Simulation summary

GGA-PBEsol gives Li2MgI4 [P-42m] (remark: doubtful) a lowest optical phonon at the zone centre (negative if imaginary) of 43.96 cm⁻¹.

PET-OMat-S (machine-learned potential) gives IrCu [P-6m2] (+0.75% (0001) biaxial strain) a lowest optical phonon at the zone centre (negative if imaginary) of 91.90 cm⁻¹.

r2SCAN+rVV10 gives GeSb2Se4 [R3m] a lowest optical phonon at the zone centre (negative if imaginary) of 36.80 cm⁻¹.

r²SCAN gives MgHgSeTe [R3m] (-3% uniaxial strain along [1-100]) a lowest optical phonon at the zone centre (negative if imaginary) of 30.38 cm⁻¹.

MACE-MPA-0 (machine-learned potential) gives TaNbCr3Mn [R3m] a lowest optical phonon at the zone centre (negative if imaginary) of 126.0 cm⁻¹.

LDA predicts that 2H-MoTe2 (+1% (0001) biaxial strain) has a lowest optical phonon at the zone centre (negative if imaginary) of 25.83 cm⁻¹.

GGA-PBEsol predicts that CaF2 [Fm-3m] has a lowest optical phonon at the zone centre (negative if imaginary) of 254.0 cm⁻¹.

PBE+D3(BJ) gives PtP2 [P-3m1] a lowest optical phonon at the zone centre (negative if imaginary) of 192.2 cm⁻¹.

r²SCAN predicts that PbSi4Ge5 [I-4m2] has a lowest optical phonon at the zone centre (negative if imaginary) of 39.07 cm⁻¹.

SevenNet-l3i5 (machine-learned potential) predicts that Mg3Zn2O5 [R-3m] has a lowest optical phonon at the zone centre (negative if imaginary) of 90.59 cm⁻¹.

r²SCAN gives MgZn3S2Se2 [P3m1] a lowest optical phonon at the zone centre (negative if imaginary) of 45.86 cm⁻¹.

SevenNet-l3i5 (machine-learned potential) predicts that SnGeHfSiO8 [Imm2] has a lowest optical phonon at the zone centre (negative if imaginary) of 68.43 cm⁻¹.